Rb2Pd3S4 in Fddd by DFT-r2SCAN -> shear modulus 11 GPa, Young's modulus 29 GPa
HfZr₃N₄ in R3̄m by DFT-r2SCAN -> shear modulus 160 GPa, Young's modulus 401 GPa
Bi₁₆CdNi₇O₄₈ in C2/m by r2SCAN+U -> shear modulus 63 GPa, Young's modulus 166 GPa
elpasolite Cs₂NaTbCl₆ by r2SCAN+rVV10 -> shear modulus 14 GPa, Young's modulus 36 GPa
CaAl4 in I4/mmm by r2SCAN+rVV10 -> shear modulus 27 GPa, Young's modulus 71 GPa
PuCu5Al7 in Imm2 by DFT-r2SCAN -> shear modulus 84 GPa, Young's modulus 203 GPa
ScCd₃ in P6₃/mmc by DFT-r2SCAN -> shear modulus 29 GPa, Young's modulus 77 GPa
AgCuCdSiSe₄ in Pc by r2SCAN+rVV10 -> shear modulus 19 GPa, Young's modulus 51 GPa
C₆O₃N₆ in P6₃/m by r2SCAN+rVV10 -> shear modulus 7 GPa, Young's modulus 17 GPa
SrSi₇N₁₀ in Pc by r2SCAN+rVV10 -> shear modulus 104 GPa, Young's modulus 258 GPa
Ti₄BeN₂ in Cmcm by DFT-PBEsol -> shear modulus 137 GPa, Young's modulus 333 GPa
Na3LiWO5 in P-1 by DFT-r2SCAN -> shear modulus 47 GPa, Young's modulus 114 GPa